DFT results

With r²SCAN on r²SCAN+rVV10 geometries, we obtain for the adsorbed product of the step O-H* + (O)2SiHCl* → (O)3SiH* + HCl (earlier: SiHCl3 binds at O-H and loses Cl as HCl, then the grafted group loses Cl as HCl to another O-H) on SiO2 (amorphous, 4.1 surface OH per nm²) (adsorption density 0.69 nm⁻²) (remark: one small patch, and a learned potential made the glass; the surface is metastable, as it has a lower form; the product may have lower forms) an adsorbate-induced vacuum level shift relative to the adsorbate-free surface of 0.07 eV.
With r²SCAN on r²SCAN+rVV10 geometries, we obtain for intact adsorbed BF3 on bare α-Al2O3(0001) (coverage 0.73 per nm²) (remark: partly dissociated, with a bond stretched by over 18%) an adsorbate-induced vacuum level shift relative to the adsorbate-free surface of 0.49 eV.
Calculations on intact adsorbed Hf(MeCp)2Me(OMe) on hydroxylated monoclinic HfO2(-111), with 2.3 terminal OH and 2.3 bridging OH per nm² (coverage 0.76 per nm²) with r²SCAN on r²SCAN+rVV10 geometries yield an adsorbate-induced vacuum level shift relative to the adsorbate-free surface of -0.62 eV.
Calculations on reacted BCl3 (split into BCl2 (on O and Zn) and Cl (on Ga)) on bare a-InGaZnO4 surface (adsorption density 0.86 nm⁻²) with r²SCAN on r²SCAN+rVV10 geometries (remark: one small patch, and a learned potential made the glass; other products may be lower) yield an adsorbate-induced vacuum level shift relative to the adsorbate-free surface of 0.06 eV.
Calculations on the adsorbed product of the step N-H* + SiCl4 → N-SiCl3* + HCl on β-Si3N4(0001) surface with 6.0 NH2 and 6.0 NH groups per nm² (adsorption density 0.67 nm⁻²) with r²SCAN on r²SCAN+rVV10 geometries (remark: the product may have lower forms) yield an adsorbate-induced vacuum level shift relative to the adsorbate-free surface of 0.63 eV.
Calculations on intact adsorbed N2O on clean Si(100)-p(2×2) with buckled dimers (adsorption density 0.85 nm⁻²) with r²SCAN on r²SCAN+rVV10 geometries (remark: at best metastable, as a reacted form is lower) yield an adsorbate-induced vacuum level shift relative to the adsorbate-free surface of 0.71 eV.